First-principles data

1. In2TeSe2 [I41md]: G0W0 with spin-orbit coupling calculated band gap 2.5 eV
2. hexagonal GaCr2TiN2 [P6_3/mmc, No. 194]: r²SCAN bulk modulus 186 GPa
3. trigonal Ni2BeSi2 [P3m1, No. 156]: r²SCAN volume 11 Å³ per atom
4. orthorhombic CuInO3 [Pnma, No. 62]: HSE06 volume 10 Å³ per atom
5. hexagonal Sc2CrFeC4 [P-6m2, No. 187]: r²SCAN largest atomic moment 2.16 μB, magnetisation 0.00 T, size of the spin polarisation at Fermi level 0.00 %, lead of parallel spins over the best other order -43 meV per magnetic atom
6. HfZr3Re6Zn2 [P3m1]: r²SCAN bulk modulus 225 GPa
7. Rb2Li10Ca7B48F12 [P4/mmm]: HSE06 calculated least direct gap 0.40 eV
8. Cu5O2(PO4)2 [P-1]: HSE06 calculated band gap 3.4 eV
9. triclinic Cu2SiO3(SeO3) [P-1, No. 2]: HSE06+D3 net moment 0.0 μB per atom
10. monoclinic LiCu2BP2O8(OH)2 [C2/c, No. 15]: r²SCAN bulk modulus 67 GPa
11. cubic CsLiSn2(100) surface [Fd-3m, No. 227]: r²SCAN surface energy 0.3 J/m²
12. orthorhombic MnGaSi [Pnma, No. 62]: r²SCAN energy of formation 0.0 eV per atom
13. Hf2VO6 [P42/mnm]: r²SCAN+U bulk modulus 236 GPa
14. La2Pd3Pb5 [Cmc21], (021) surface: r²SCAN surface energy 0.8 J/m²
15. hexagonal Mn3PtGa2 [P-6m2, No. 187]: r²SCAN net moment 0.0 μB per atom
16. tetragonal YCrCoSi2(104) surface [P4/nmm, No. 129]: r²SCAN surface energy 1.9 J/m²
17. orthorhombic Mo3CrC3 [Pmm2, No. 25]: r²SCAN largest atomic moment 2.50 μB, magnetisation 0.02 T, size of the spin polarisation at Fermi level 5 %
18. chalcopyrite BeSiAs2 [I-42d]: HSE06 calculated least direct gap 1.64 eV
19. ScGaTe2Se [Pnma]: r²SCAN+rVV10 volume 29 Å³ per atom
20. CuZn2AlTe4 [I-42m]: derived from VASP (BEEF-vdW) and from the RPA on formation and cohesion (on r²SCAN's orbitals) disagreement between the RPA's formation energy and the functional's 0.15 eV per atom